DFT results

- bare, distorted (100) surface of cubic TaN, surface Ta atom (bonded to 5 N, and to O of the adsorbate; 0.5 Å below the adsorbate-free surface's top heavy atom; one of 4 alike) beside intact adsorbed Ti(OiPr)4, adsorbed at an areal density of 0.65/nm²: r2SCAN ΔSCF on r2SCAN+rVV10 geometries (remark: its lab check passed, but had no case like this; the thin slab distorts; the surface is metastable, as it has a lower form; the slab is probably too thin, so it may be 0.4 eV off) core-level Ta 4f7/2 binding-energy shift (relative to the substrate's own line) -0.07 eV, initial-state part of the Ta 4f7/2 shift (relative to the substrate's own line) -0.22 eV, final-state (screening) part of the Ta 4f7/2 shift (relative to the substrate's own line) 0.15 eV
- Ir(111) (clean surface), Ta atom (bonded to 4 N, and to Ir of the surface) of intact adsorbed Ta(NtBu)(NEt2)3, adsorbed at an areal density of 0.63/nm²: r2SCAN ΔSCF on r2SCAN+rVV10 geometries (remark: not checked against measurements; less sure for a transition metal in a compound) core-level Ta 4f7/2 binding-energy shift (relative to Ta bonded to 4 N in gaseous Ta(NtBu)(NEt2)3, after adding the adsorbate-free surface's work function) 0.64 eV, initial-state part of the Ta 4f7/2 shift (relative to Ta bonded to 4 N in gaseous Ta(NtBu)(NEt2)3, after adding the adsorbate-free surface's work function) 2.98 eV, final-state (screening) part of the Ta 4f7/2 shift (relative to Ta bonded to 4 N in gaseous Ta(NtBu)(NEt2)3, after adding the adsorbate-free surface's work function) -2.34 eV
- amorphous InGaZnO₄ with 6.9 OH groups/nm², Ta atom (in C8H20N2OTa; bonded to 2 N and O, and to 3 O of the surface) of the adsorbed product of the step O-Ta(NtBu)(NEt2)2* + H2O → O-Ta(NtBu)(NEt2)(OH)* + HNEt2 (earlier: Ta(NtBu)(NEt2)3 binds at O-H and loses NEt2 as HNEt2), adsorbed at an areal density of 0.86/nm²: HSE06 ΔSCF on r2SCAN+rVV10 geometries (remark: not checked against measurements; one small patch, and a learned potential made the glass; the surface is metastable, as it has a lower form; the product may have lower forms; less sure for a transition metal in a compound) core-level Ta 4f7/2 binding-energy shift (relative to Ta bonded to 4 N in gaseous Ta(NtBu)(NEt2)3) 0.14 eV
- bare NiSi(010), in the setting Pnma, whose b is the shortest axis, Ta atom (in F4Ta; bonded to 4 F, and to Si of the surface) of reacted TaF5 (split into F4Ta (on Si) and F (on Si)), coverage 0.89 per nm²: RPBE ΔSCF on r2SCAN+rVV10 geometries (remark: not checked against measurements; the thin slab distorts; the surface is metastable, as it has a lower form; other products may be lower; less sure for a transition metal in a compound) core-level Ta 4f7/2 binding-energy shift (relative to Ta bonded to 5 F in gaseous TaF5, after adding the adsorbate-free surface's work function) -5.64 eV
- amorphous Ta₂O₅ with 4.7 OH groups/nm², surface Ta atom (bonded to 5 O, and to O of the adsorbate; 1.9 Å below the adsorbate-free surface's top heavy atom) beside reacted acetic acid (split into C2H3O2 (on Ta) and H (on O)), adsorbed at an areal density of 0.79/nm²: HSE06 ΔSCF on r2SCAN+rVV10 geometries (remark: its lab check passed, but had no case like this; one small patch, and a learned potential made the glass; the surface is metastable, as it has a lower form; other products may be lower; less sure for a transition metal in a compound) core-level Ta 4f7/2 binding-energy shift (relative to the substrate's own line) 0.10 eV
- bare NiAl(110), Ta atom (in a molecule with no bond to the surface; bonded to 5 N) of intact adsorbed Ta(NMe2)5, coverage 1.08 per nm²: PBEsol ΔSCF on r2SCAN+rVV10 geometries (remark: not checked against measurements; a charge-transfer final state, so the main line may lie higher; less sure for a transition metal in a compound) core-level Ta 4f7/2 binding-energy shift (relative to Ta bonded to 5 N in gaseous Ta(NMe2)5, after adding the adsorbate-free surface's work function) -0.28 eV
- hydroxylated monoclinic ZrO2(-111), with 4.5 bridging OH per nm², Ta atom (in C12H29N3Ta; bonded to 3 N, and to 2 O of the surface) of the adsorbed product of the step O-H* + Ta(NtBu)(NEt2)3 → O-Ta(NtBu)(NEt2)2* + HNEt2, coverage 0.75 per nm²: r2SCAN ΔSCF on r2SCAN+rVV10 geometries (remark: not checked against measurements; the product may have lower forms; less sure for a transition metal in a compound) core-level Ta 4f7/2 binding-energy shift (relative to Ta bonded to 4 N in gaseous Ta(NtBu)(NEt2)3) 0.49 eV, initial-state part of the Ta 4f7/2 shift (relative to Ta bonded to 4 N in gaseous Ta(NtBu)(NEt2)3) 1.50 eV, final-state (screening) part of the Ta 4f7/2 shift (relative to Ta bonded to 4 N in gaseous Ta(NtBu)(NEt2)3) -1.01 eV
- bare AlN(10-10) surface, Ta atom (in C8H24N4Ta; bonded to 4 N, and to N of the surface) of reacted Ta(NMe2)5 (split into C8H24N4Ta (on Al and N) and C2H6N (on Al)), adsorbed at an areal density of 0.59/nm²: PBEsol ΔSCF on r2SCAN+rVV10 geometries (remark: not checked against measurements; other products may be lower; less sure, as electrons probably drifted into a level that the hole pulls down; less sure for a transition metal in a compound) core-level Ta 4f7/2 binding-energy shift (relative to Ta bonded to 5 N in gaseous Ta(NMe2)5) 1.58 eV